DFT results

Q: What does DFT-PBEsol give for In1 Mg4 Nb1 O8 (F-43m)?
A: The elastic stiffness constant C44 is 80.85 GPa, the Poisson's ratio from the Hill-averaged bulk and shear moduli is 0.306, the polycrystalline longitudinal sound velocity is 6.910 km/s, the v_t (polycrystal) is 3.654 km/s and the Debye temperature (elastic) is 540.0 K.